First-principles data

At the HSE06 on r2SCAN geometries level, a Zn atom (neighbours O at 1.91, 1.91 and 2.06 Å; nearest metal Ga at 3.05 Å; 2.19 Å from the defect) at an O vacancy (charge +2; the missing O was bonded to 1 In and 3 Zn; nearest metals Zn at 2.2 Å, In at 2.2 Å, Zn at 2.4 Å, Zn at 2.5 Å and Zn at 3.3 Å) in non-crystalline InGaZnO₄ (remark: such values missed their lab check; a learned potential made the glass) shows a ⁶⁷Zn C_Q of 39.3 MHz and an asymmetry parameter η of the electric field gradient tensor of 0.82.